First-principles data

ordered Sc<sub>0.1</sub>Ga<sub>0.1</sub>Al<sub>0.8</sub>N (Cm, monoclinic) by HSE06 hybrid DFT => ΔH<sub>f</sub> -1.43 eV/atom
Cu<sub>11</sub>Ga<sub>3</sub> (Pm, monoclinic), neutral V<sub>Cu</sub> center (site 4 of 6), 28-atom cell by HSE06 hybrid DFT => average DOS within approximately ±0.4 eV of the Fermi level 0.244 states/eV per atom
SnMoS<sub>3</sub>Se (C2/m, monoclinic) by DFT-LDA => average DOS within approximately ±0.4 eV of the Fermi level 0.503 states/eV per atom
MgZrPd<sub>2</sub> (P4/mmm, tetragonal), (110) facet, 9.1 Å film by HSEsol => average DOS within approximately ±0.2 eV of the Fermi level 0.484 states/eV per atom
UIrGa<sub>5</sub> (P4/mmm, tetragonal), neutral V<sub>Ir</sub> center, 28-atom cell by TM => spin polarisation of the electronic states near the Fermi level 22.13 %, maximum local spin moment 1.794 μB
Sc<sub>2</sub>Zn (Pnma, orthorhombic) by PET-OMAD-S (machine-learned potential) => bulk modulus 65 GPa
BaLaPd<sub>2</sub>Ga<sub>2</sub> (P-3m1, trigonal), (11-20) facet, 4.5 Å film by DFT (PBEsol) (remark: doubtful) => average DOS within approximately ±0.2 eV of the Fermi level 0.928 states/eV per atom
Heusler TaRu<sub>2</sub>Al by HSE06 hybrid DFT => calculated band gap 0.41 eV
Mo<sub>7</sub>CrN<sub>8</sub> (P3m1, trigonal) by DFT-LDA => average DOS within approximately ±0.4 eV of the Fermi level 0.427 states/eV per atom
Ta<sub>8</sub>Zn (I4/mmm, tetragonal), neutral O<sub>i</sub> center, 27-atom cell, Zn-rich by r2SCAN meta-GGA => formation energy E<sub>f</sub> -3.86 eV
Ba<sub>2</sub>SrTaO<sub>6</sub> (C2/m, monoclinic), (010) facet, 9.1 Å film by HSE06 hybrid DFT => average DOS within approximately ±0.2 eV of the Fermi level 0.492 states/eV per atom
YbH<sub>2</sub>O<sub>2</sub>Cl (P2<sub>1</sub>/m, monoclinic), Hf<sub>Yb</sub> center, 25% Hf by DFT (PBEsol) => average DOS within approximately ±0.4 eV of the Fermi level 2.255 states/eV per atom
LaYCu2Si2 (P-3m1) by HSE06 hybrid DFT => average DOS within approximately ±0.2 eV of the Fermi level 0.244 states/eV per atom
MgCuSb (P63mc), (10-10) surface, 11.2 Å film by PET-OMat-S (machine-learned potential) => surface energy γ 0.79 J m⁻²
Ba<sub>3</sub>Cr<sub>2</sub>S<sub>6</sub> (R-3c, rhombohedral), neutral Ba<sub>i</sub> center, 44-atom cell, from the pure elements by PET-OMat-S (machine-learned potential) (remark: not the ground state) => formation energy E<sub>f</sub> 0.62 eV
V<sub>2</sub>Mo<sub>13</sub> (P-1, triclinic), (100) facet, 10.2 Å film by BLYP => WF 3.27 eV